Simulation summary

KZnAs (space group P63/mmc) (temperature: 300) was studied in Boltzmann equation in PET-MAD, on a structure that the potential relaxed and DFT didn't, where its mean lattice thermal conductivity at 300 K by the Boltzmann equation in a learned potential equals 4.62 W/(m K), its lattice thermal conductivity in its best direction at 300 K by the Boltzmann equation in a learned potential equals 6.15 W/(m K), its lattice thermal conductivity in its worst direction at 300 K by the Boltzmann equation in a learned potential equals 1.56 W/(m K), its ratio of the best direction's lattice thermal conductivity to the worst's at 300 K by the Boltzmann equation in a learned potential equals 3.93, its mean lattice thermal conductivity with one isotope of each element at 300 K by the Boltzmann equation in a learned potential equals 4.71 W/(m K) and its mean width of the phonons, as a share of their frequency, at 300 K by the Boltzmann equation in a learned potential equals 1.5 %.
Tl3SbO3 (space group P31m) was studied in rev-vdW-DF2, where its computed band gap equals 1.73 eV.